First-principles data

Compound  Symmetry  Case  Functional  Remark  Result
Nb2RuB2  P4/mnc, No. 128  point defect C_{B}, 1 out of 16  BEEF-vdW  doubtful: it includes the strain energy of another functional's geometry  substitutional energy 1.41 eV
Ca2GaAl2  C2/m  -  GGA-PBEsol  -  softest optical mode frequency at q = 0 (negative if unstable) 90.57 cm⁻¹
Ba2SrSnO  P4/mmm, No. 123  -  LDA  -  mean atomic volume 28.9 Å³/atom
Hf10VSnSb4  C2, No. 5  point defect P_{Sb}, 1 out of 8  r2SCAN+rVV10  doubtful: it includes the strain energy of another functional's geometry  substitutional energy -0.69 eV
Sc3Pt2  P-3m1, No. 164  -  GGA-PBEsol  -  calculated band gap 0.00 eV
TiIrAl2(100) slab  I-4m2, No. 119  t_film = 7.8 Å  GGA-PBEsol  -  near-Fermi-level density of states (DOS, window half-width ≈ 0.2 eV) 0.509 states/eV per atom
YNi3Si2  P63/mmc, No. 194  -  PET-OMat-S (machine-learned potential)  -  Hill-averaged shear modulus GH 55.13 GPa; Hill Young's modulus EH 145.8 GPa; elastic constant C11 240.9 GPa; elastic constant C12 148.9 GPa; elastic constant C13 79.70 GPa; elastic constant C33 173.5 GPa
Pd4AuIn(010) slab  C2/m, No. 12  t_film = 7.8 Å  HSE  -  calculated band gap 0.00 eV
2H-tungsten diselenide  -  point defect Lu_{W}, 1 out of 8  PBEsol+SOC  doubtful  total magnetic moment per cell 0.011 Bohr magnetons; largest local spin magnetic moment μ_spin 0.001 Bohr magnetons
InSO3H  P-1, No. 2  -  HSE06+BSE  -  binding energy of the lowest Q = 0 exciton 0.621 eV; refractive index at 589 nm including excitonic effects 2.080
TiZr2TaSe8  C2/m, No. 12  point defect As_{Se} (site 1 of 4), 1 out of 16  MS1  doubtful: it includes the strain energy of another functional's geometry  substitutional energy 1.10 eV
Cu3N  Pm-3m  Sb substituting for Cu, 1 in 24  HSE  doubtful  substitutional energy 2.86 eV
Au2Al  Fmmm, No. 69  -  EAM (force field)  -  mean atomic volume 17.4 Å³/atom
NbCuAl  I4mm, No. 107  neutral point defect H_{i}, 27-atom simulation cell  r2SCAN+SOC  -  near-Fermi-level density of states (DOS, window half-width ≈ 0.4 eV) 0.364 states/eV per atom
Pd3AgTe(010) slab  P21/m, No. 11  t_film = 4.7 Å  r2SCAN+SOC  doubtful: it includes the strain energy of another functional's geometry  surface energy per unit area 0.81 J m⁻²
BaAgInP2(100) slab  C2/m, No. 12  t_film = 12.9 Å  MS-B86bl  -  electron affinity χ 2.88 eV
MgLa3Al  -  (001)-oriented slab, thickness ≈ 11 Å, indexed as {110} in the underlying tetragonal cell  GGA-PBEsol  -  work function 3.27 eV
Ti5Ge3  P63/mcm, No. 193  point defect Ta_{Ge}, 1 out of 12  r²SCAN  -  substitutional energy 3.25 eV
Pd3AuSn  C2/c  (001) surface, 4.6 Å film  r2SCAN+SOC  doubtful: it includes the strain energy of another functional's geometry  surface energy per unit area 1.10 J m⁻²
BaCuN  P-1  neutral N vacancy (site 2 of 2), 36-atom cell, from the pure elements  r²SCAN  -  ΔEf 1.96 eV
CaH12O6Cl2  P321  neutral Cl vacancy, 42-atom cell  AM05  -  calculated largest spacing between adjacent energy levels near the Fermi level 3.918 eV; calculated energy separation between the highest filled and lowest empty states 0.093 eV
Sn2Se3Te  Pm, No. 6  point defect Ge_{Sn} (next to 5 Se and 1 Te), 1 out of 8  optB86b-vdW  doubtful: it includes the strain energy of another functional's geometry  substitutional energy 0.79 eV
TiTaCo4Pt2  Pmm2, No. 25  neutral point defect Ti_{Ta}, 32-atom supercell, referenced to the pure elements  r2SCAN+rVV10  doubtful  ΔEf -0.80 eV
RuCuAl4  P4/mmm, No. 123  neutral point defect Va_{Cu}, 24-atom supercell, referenced to the pure elements  optB86b-vdW  doubtful: it includes the strain energy of another functional's geometry  ΔEf 0.97 eV
InAl3N2As2(11-20) slab  P3m1, No. 156  t_film = 7.3 Å  GGA-PBEsol  -  electron affinity χ 4.48 eV
CaAg4Al8Si  P4mm, No. 99  neutral point defect Si_{Ag} (site 2 of 4), 28-atom simulation cell  HSE  -  near-Fermi-level density of states (DOS, window half-width ≈ 0.4 eV) 0.240 states/eV per atom
CdHg3S2Te2  R3m, No. 160  point defect As_{S} (site 2 of 2), with 12.5% arsenic  r²SCAN  -  lattice constant a 4.407 Å; cell parameter along the c axis 43.79 Å; mean dopant-site bond length (CN = 4) 2.565 Å; lattice volume change on a per-atom basis 0.536 %
SnPS3  R-3, No. 148  two-dimensional structure, 3 ML  rev-vdW-DF2  -  cleavage energy Ecl 0.26 J m⁻²
barium nickelate (BaNiO3)  P63mc, No. 186  -  HSE  -  calculated largest spacing between adjacent energy levels near the Fermi level 3.340 eV; calculated energy separation between the highest filled and lowest empty states 3.340 eV
L21 TaCo2Al  -  point defect Re_{Ta}, 1 out of 8  SOGGA11  doubtful: it includes the strain energy of another functional's geometry  substitutional energy 1.60 eV
Ba2RhAgN  P4/mmm, No. 123  -  GGA-PBEsol  -  calculated band gap 0.00 eV
PtBi2Se  R-3m, No. 166  point defect Te_{Se}, 1 out of 7  GGA-PBEsol  -  near-Fermi-level density of states (DOS, window half-width ≈ 0.4 eV) 0.473 states/eV per atom